formula & symmetry & method & result \\
\hline
Th$_3$As$_4$ & No. 166 & r2SCAN+rVV10 & density 8.46 g/cc; signed distance to the hull of all other phases (positive above) 289 meV atom⁻¹; cohesive energy (E$_{coh}$) 5.75 eV per atom \\
Ni$_{13}$Ir$_8$B$_8$ & No. 225 & r2SCAN meta-GGA & density 13.13 g/cc; signed distance to the hull of all other phases (positive above) 40 meV atom⁻¹; cohesive energy (E$_{coh}$) 5.94 eV per atom; total density of states (TDOS) at E$_F$ 0.51 per eV per atom \\
Zr$_3$C$_2$As$_2$ & No. 164 & r2SCAN meta-GGA & density 6.51 g/cc; cohesive energy (E$_{coh}$) 6.24 eV per atom; total density of states (TDOS) at E$_F$ 0.40 per eV per atom \\
Lu2Ni2Br & P63/mmc & r2SCAN meta-GGA & density 8.70 g/cc; cohesive energy (E$_{coh}$) 4.65 eV per atom; total density of states (TDOS) at E$_F$ 0.706 per eV per atom \\
Fe$_2$CoB$_3$ & No. 2 & r2SCAN meta-GGA & density 7.07 g/cc; signed distance to the hull of all other phases (positive above) 32 meV atom⁻¹; cohesive energy (E$_{coh}$) 5.66 eV per atom; total density of states (TDOS) at E$_F$ 0.50 per eV per atom \\
YB$_2$C$_2$ & No. 127 & r2SCAN meta-GGA & density 4.38 g/cc; signed distance to the hull of all other phases (positive above) -48 meV atom⁻¹; cohesive energy (E$_{coh}$) 6.88 eV per atom; total density of states (TDOS) at E$_F$ 0.18 per eV per atom \\
YSc$_2$Ge$_6$SbTe$_{12}$ & No. 2 & r2SCAN meta-GGA & density 5.61 g/cc; signed distance to the hull of all other phases (positive above) 63 meV atom⁻¹; cohesive energy (E$_{coh}$) 3.48 eV per atom \\
Bi$_2$Sc$_3$Zr$_3$N$_4$ & No. 58 & r2SCAN meta-GGA & density 7.77 g/cc; signed distance to the hull of all other phases (positive above) 204 meV atom⁻¹; cohesive energy (E$_{coh}$) 5.84 eV per atom; total density of states (TDOS) at E$_F$ 0.50 per eV per atom \\
LaY$_2$AuO$_6$ & No. 2 & r2SCAN meta-GGA & density 7.16 g/cc; signed distance to the hull of all other phases (positive above) 23 meV atom⁻¹; cohesive energy (E$_{coh}$) 6.22 eV per atom \\
Sc$_6$C$_4$O & No. 12 & r2SCAN meta-GGA & density 3.57 g/cc; signed distance to the hull of all other phases (positive above) 47 meV atom⁻¹; cohesive energy (E$_{coh}$) 6.36 eV per atom; total density of states (TDOS) at E$_F$ 0.04 per eV per atom \\
MgZrN$_2$ & No. 166 & r2SCAN meta-GGA & density 5.21 g/cc; signed distance to the hull of all other phases (positive above) 12 meV atom⁻¹; cohesive energy (E$_{coh}$) 5.84 eV per atom \\
KCu$_3$WS$_4$ & No. 4 & r2SCAN meta-GGA & density 4.28 g/cc; signed distance to the hull of all other phases (positive above) 32 meV atom⁻¹; cohesive energy (E$_{coh}$) 4.26 eV per atom \\